{"formula": "α-cristobalite SiO2(101) surface with 4.9 single silanols/nm²", "case": "etch step (*O)3TiF + HCl(g) → (*O)2TiClF···*OH (HCl adding across the Ti-O back bond; Ti in place of the reacting Si atom), 1.63 nm² cell", "xc": "HSE06-D3(BJ)//r2SCAN+rVV10 with a ωB97M-V cluster correction", "remark": "r2SCAN+rVV10 missed its lab check on barriers", "forward barrier from the adsorbed state [eV]": 0.73, "transition-state energy minus the sum of the isolated reactant energies [eV]": 0.25, "reverse activation barrier [eV]": 0.57}